Computed values

rhombohedral Al₂O₃(011̄2) on top of δ-NbN(100); r2SCAN+rVV10 (remark: an idealized interface; this method failed its lab check); clamped-ion inverse interface capacitance: -0.1 m²/F; EOT increase with ions held fixed: 0.0 angstrom
tetragonal Zr₃GeO₈(001) on top of cubic TaN(100); r2SCAN+rVV10 (remark: an idealized interface; this method failed its lab check); clamped-ion inverse interface capacitance: 0.3 m²/F; EOT increase with ions held fixed: 0.1 angstrom
c-BN(110) on top of bcc Mo(110); r2SCAN+rVV10 (remark: an idealized interface; this method failed its lab check); clamped-ion inverse interface capacitance: -1.5 m²/F; EOT increase with ions held fixed: -0.5 angstrom
trigonal La₂O₃(0001) on top of cubic ZrN(100); r2SCAN+rVV10 (remark: an idealized interface; this method failed its lab check); clamped-ion inverse interface capacitance: -0.9 m²/F; EOT increase with ions held fixed: -0.3 angstrom